Computed values

crystal	space group	system	functional	remark	result
Rb4K8SbAsBi2	Imm2	-	r2SCAN	-	calculated E_gap 0.35 eV
Ir2SrBaO6	P3m1	-	PBEsol	-	atomic volume 14.3 Å^3/atom
Pb2MgSe3	P-3m1	-	HSE06	-	calculated Eg^dir 0.953 eV
InCu6O8	Fm-3m	-	r2SCAN	-	near-Fermi-level density of states (DOS, window half-width ≈ 0.4 eV) 0.436 states/eV per atom
TaTiSi	-	(100)-oriented slab, slab thickness of about 11 Å, indexed in the ordered cell, Ti atoms nearest the surface replaced with Zr	PBEsol	-	electron work function 4.00 eV
calcium chloride (CaCl2)	-	(101)-oriented slab, ~14 Å thick, outermost Cl replaced by I	PBEsol	-	electron affinity χ 2.66 eV
AuK2Br5	C2/m	-	PBEsol	-	atomic volume 33.2 Å^3/atom
NiAl	P3m1	-	LDA	-	near-Fermi-level density of states (DOS, window half-width ≈ 0.4 eV) 0.657 states/eV per atom
Ta3VO10	P1	-	CHGNet 0.3.0 (machine-learned potential)	-	K0 91 GPa
NiMgSi3	C2/m	substitutional Cu on the Ni site (CuNi), 1/10 substitution	r2SCAN	-	substitution energy 1.33 eV
ZrHf3SeTe7	Cm	freestanding sheet, 1 monolayer	HSE06+D3(BJ)	doubtful	calculated Eg^dir 0.238 eV
CuAgHf2	P4mm	(110) surface, slab thickness = 9.4 Å	HSE06	-	calculated E_gap 0.00 eV